Calculated properties

At the HSE06 on r²SCAN geometries level, Pt interstitial in a-Al2O3 (+2 charge state, Fermi level at the middle of the gap, averaged over supercells using the most stable site in each) (remark: not checked against measurements; a learned potential made the glass) shows a solution energy (against a free Pt atom) of -1.73 eV. At the PBE0-D3(BJ) on r²SCAN+rVV10 geometries level, the reaction Ge-Ge + H2O → Ge-OH + H-Ge of one molecule with one Ge-Ge bond in amorphous-phase GeSe (attack at Ge bearing 2 Se and 2 Ge, leaving Ge bearing 2 Se and 2 Ge at 99°, 108° and 140° to the reacting bond, one 2.65 Å bond chosen for low transition-state energy) (remark: not checked against measurements; a learned potential made the glass) shows an energy of the molecule beside the bond before it reacts (relative to the free gas and the empty glass) of 0.15 eV. At the LAK on r²SCAN geometries level, a Zn atom (bonded to 4 O; 3.24 Å from the defect) at an O vacancy holding one H (charge -1; as H on metal; the missing O was bonded to 1 In and 2 Ga; nearest metals Ga at 1.8 Å, Ga at 2.0 Å, In at 2.5 Å, Zn at 3.3 Å and Ga at 3.4 Å) in amorphous oxide with a metal composition of In:Ga:Zn = 1:4:1 (remark: such values missed their lab check; a learned potential made the glass; it may ionize in a larger cell; metals trap two of the electrons, and in HSE06 such forms are almost never as stable as charge +1) shows a quadrupole coupling C_Q of ⁶⁷Zn of -25.9 MHz. At the r2SCAN meta-GGA level, an O atom (bonded to 3 Ga; 2.80 Å from the defect) at an O vacancy with two H 4.2 and 7.2 Å away (charge +2; as one H on metal and a hydroxyl; the missing O was bonded to 3 Ga; the metals nearest to the vacant site are Ga at 1.9 Å, Ga at 2.2 Å, Ga at 2.3 Å, Ga at 3.0 Å and Ga at 3.0 Å) in a-In-Ga-O (cation ratio In:Ga = 1:5) (remark: such values missed their lab check; a learned potential made the glass) shows a quadrupole coupling C_Q of ¹⁷O of 5.05 MHz and a field-gradient asymmetry η of 0.62. According to HISS, a regular Si-Si bond with added F near the interface of Si4O5N2 on Si(001) (0.1 Å into the amorphous Si4O5N2 from interface 2) (remark: one site in one model; shallow levels aren't counted; the defect moves or rebonds away from this site; includes a wider rearrangement of the stack; its depth differs with its charge) has a stable charge with the Fermi level at the VBM of Si of 1 e and a stable charge with the Fermi level at the CBM of Si of -1 e. According to optB88-vdW//rev-vdW-DF2, the reaction 5 MoCl4(g) + 29/3 SiH3CH3(g) → Mo5Si3(s) + 20/3 SiCl3CH3(g) + 13 H2(g) + 3 CH4(g) (remark: this method missed its lab check, putting depositions too far uphill) has an electronic reaction energy of -17.72 eV, a reaction free energy with each gas at 1 bar (200 °C) of -20.47 eV, a reaction free energy with each gas at 1 bar (300 °C) of -20.99 eV and a reaction free energy with each gas at 1 bar (400 °C) of -21.54 eV. According to r2SCAN meta-GGA, a Zn atom (bonded to 4 O and 1 H; to 4 O without the defect; 1.84 Å from the defect) at an O vacancy holding one H (charge -1; as H on metal; the missing O was bonded to 1 In and 2 Zn; nearest metals Zn at 1.8 Å, Zn at 2.0 Å, In at 2.1 Å, In at 3.3 Å and Ga at 3.4 Å) in amorphous oxide with a metal composition of In:Ga:Zn = 3:1:2 (remark: not checked against measurements; a learned potential made the glass; it may ionize in a larger cell; metals trap two of the electrons, and in HSE06 such forms are almost never as stable as charge +1; without the cell's charged background, about 0.2 eV higher per unit of positive charge; with the core hole its sign may differ) has an initial-state Zn 1s binding-energy shift (relative to its element's mean in the defect-free film) of 0.20 eV and an initial-state Zn 1s binding-energy shift (relative to the same atom without the defect) of 0.58 eV. According to RPBE//rev-vdW-DF2, the reaction Cu(P(CH3)3)(Cp)* → Cu(cyclo[CCHCHCHCH])(P(CH3)3)* + H* on Al/Cu-terminated η2-CuAl(001) (axes b < c < a) (remark: this method puts whole depositions too far uphill) has a reaction energy (each species adsorbed separately) of -0.41 eV. At the rev-vdW-DF2 level, RuH2(PF3) on Al/Ru-terminated RuAl(110) (remark: this method missed its lab check; a ligand is bound by another atom than usual; some starts fell apart, so it may be short-lived) shows a formation energy (against Ru(s), HF(g), PH3(g) and H2(g)) of -2.56 eV. At the HSE06 hybrid DFT level, Sn on Ga's site with added F near the interface of amorphous Al2O3 on amorphous InGaZnO4 (0.6 Å into the amorphous InGaZnO4 from interface 1) (remark: one site in one model; includes a wider rearrangement of the stack; not checked against measurements) shows a binding energy (positive if bound) relative to interstitial F 6.3 Å into the amorphous InGaZnO4 (Fermi level at the VBM of amorphous InGaZnO4) of 1.25 eV. According to PBEsol on HSE06 geometries, a Zr-on-Si substitution paired with a S-on-O substitution (ZrSi–SO) in α-quartz silica (charge +3, spin 1/2, about C1 symmetry, nucleus: Zr with 6 O at 1.88 to 2.63 Å, part of the defect, 3.82 Å from the atom with the most spin) has a quadrupole coupling eQVzz/h of ⁹¹Zr of -58.3 MHz and a net spin on the atom (in its Voronoi cell) of 0.004 electrons. At the r²SCAN+rVV10//rev-vdW-DF2 level, the reaction Ru(PhEt)(chd)* → Ru(chd)* + PhEt* on Ru(10-15) precovered with 11.8 H per nm² (1.69 nm² cell, PhEt: ethylbenzene, chd: 1,3-cyclohexadiene) (remark: the same calculation in rev-vdW-DF2 missed its lab check on clean surfaces' barriers; an adsorbate's ring lies on the surface, and has nearly left its metal; the barrier may be too high, as the path starts above the reactants' lowest state) shows an activation barrier from the adsorbed reactant of 0.56 eV. At the B3LYP-D4/C-PCM with no outer waters level, aqueous-phase [Hg(C5H7O2)(OH)] (linear, singlet, ligand bound by 1 C; ligand, in any protonation state: acetylacetonate) shows a O-H bond length of the most positive H of 0.971 Å, a zero-point energy of 322.7 kJ/mol and a coordination number of Hg of 2. According to HSE06 hybrid DFT, Al on Hf's site next to Al on Hf's site in monoclinic HfO2 (space group P21/c) (charge -1, spin 1/2, about C1 symmetry, nucleus: Hf with 7 O at 2.02 to 2.32 Å, 2.18 Å from the atom with the most spin) (remark: this charge is never the stable one; the isotropic part lacks core polarization) has a principal ¹⁷⁷Hf hyperfine value (smallest in size) of 1.14 MHz, a principal ¹⁷⁷Hf hyperfine value (middle in size) of -2.70 MHz and a principal ¹⁷⁷Hf hyperfine value (largest in size) of -3.30 MHz. At the PBEsol on r²SCAN geometries level, Pt on W's site in amorphous Ni55W45 (mean over sites) (remark: not checked against measurements; a learned potential made the glass; only 1 site gave a value; sites were chosen for an easy hop of the host's atom) shows a binding energy to a neighbouring W vacancy (positive if they attract) of 0.12 eV and a barrier to hop into a neighbouring W vacancy of 0.54 eV. At the GGA-PBEsol level, the band of the O-H stretch of weakly hydrogen-bonded OH bonded to Ga (one mode per cell) at the reacting site before the step O-H* + AlMe3 → O-AlMe2* + CH4 on amorphous InGaZnO4 with 6.9 OH per nm² (1.2 nm² cell) (remark: not checked against measurements; one small patch, and a learned potential made the glass; rough, from few k-points) shows an infrared intensity (per cell, summed over both in-plane directions) of 430 km/mol. According to PBEsol ΔSCF on r²SCAN+rVV10 geometries, an F atom (in ClF, which has no bond to the surface; bonded to Cl) of reacted ClF3 (split into ClF2 (on La) and F (on La)) on hydroxyl-terminated hexagonal La2O3(0001) with a surface OH density of 10.0 nm⁻² (adsorbate coverage of 0.83 per nm²) (remark: not checked against measurements; one of several forms of this termination; the surface is metastable, as it has a lower form; other products may be lower; a little less sure, as it converged slowly) has a core-level F 1s binding-energy shift (relative to F bonded to Cl in gaseous ClF3, a mean over 3 such atoms) of -4.42 eV. According to HSE06 ΔSCF on r²SCAN+rVV10 geometries, a C atom (bonded to H, N and C; one of 2 alike) of intact adsorbed pyridine on bare anatase TiO2(101) (coverage 0.86 per nm²) (remark: not checked against measurements) has a core-level C 1s binding-energy shift (relative to C bonded to H, N and C in gaseous pyridine) of 0.08 eV. According to r²SCAN + harmonic transition-state theory, P migration by the interstitial mechanism in MoSi2 (space group I4/mmm) (on the way P takes a site of Si and pushes that atom out, in the fastest direction, along [001], under 1 bar each of PH3 and H2, as if the solution stayed dilute and no compound formed) (remark: not checked against measurements) has a log10 of the permeability in atoms/(m s) (100 °C) of -70.1, a log10 of the permeability in atoms/(m s) (400 °C) of -28.2 and a log10 of the permeability in atoms/(m s) (800 °C) of -8.6. At the optB88-vdW//rev-vdW-DF2 level, CCHC(O)O(a) → CHC(a) + CO2(a) on the platinum (111) surface (remark: the same calculation in rev-vdW-DF2 missed its lab check) shows an activation barrier from the adsorbed reactant of 0.98 eV. According to ωB97M-V//ωB97X-D3(BJ), the pre-reactive complex for the protonolysis reaction WO2(OH)Cl + H2O → WO2(OH)2 + HCl in the gas phase (calculated as a singlet) (remark: not checked against measurements) has an enthalpy at 298 K relative to the separated reactants of -43.8 kJ/mol. At the binary-encounter-Bethe (BEB) theory on G0W0 levels//ωB97X-D3(BJ) level, gaseous GaMe2(PH3) (name: dimethyl(phosphine)gallium) (remark: not checked against measurements) shows an electron energy at the peak of the ionization cross section of 65 eV. According to PBEsol on rescaled r²SCAN geometries, B bound to the Nb vacancy in niobium carbide (space group Fm-3m) (3 C around B, vacancy creation plus B insertion, α-boron and elemental Nb reservoirs) (remark: not checked against measurements; the defect's cell may have distorted, which slightly raises its energy) has a solution energy (without zero-point energy) of 4.78 eV. According to rev-vdW-DF2, SiI2N(CH3)2 adsorbed on Si-terminated ZrSi2(021) (axes c < a < b) (remark: some starts fell apart, so it may be short-lived) has a N-Si bond length within the adsorbate of 1.91 Å and a longest Si-I bond length within the adsorbate of 2.86 Å.